## V3PtZn8 (P4/mmm)
PBE results
remark: not the ground state; doubtful
ΔHf: -0.10 eV per atom

## ZrGeO4 (I-4m2)
PBE+U results
average electron effective mass: 0.63 m₀

## delta′-NbN (P63/mmc), uniaxial [0001] strain of +2%
PET-OMAD-S (machine-learned potential) results
strain energy: 5.606 meV/atom
longitudinal stress in uniaxial tension (+) or compression (−): 9.014 GPa

## BaSr2Hf3O9 (Cmmm)
PBE results
V/N: 14.4 Å^3/atom